We ran PET-OMat-S (machine-learned potential) on tetragonal Ni₂Ir₃Si₁₀ [I4/mmm] and found that its volume is 15 Å³/atom.
We ran PBE+D3(BJ) on trigonal HfSnS₂Se₂ [P3m1] and found that its density is 6.053 g/cm³, its mean distance to the nearest neighbour is 2.610 Å, its lattice constant a is 3.705 Å, its lattice constant c is 11.98 Å and its mean distance from the Hf site to its 6 nearest neighbours is 2.615 Å.
We ran DFT-PBE on tetragonal Hf₂SnBaO₆ [I4̄2m] and found that its calculated smallest direct gap is 2.796 eV.
When CdHgZn2S4 [Cm] (-3.6% biaxial strain in the (010) plane) is calculated with DFT-PBE, the hole mass (harmonic mean over directions) is 0.335 m_e, the energy relative to the unstrained cell is 18.02 meV/atom and the mean in-plane stress, positive in tension is -3.220 GPa.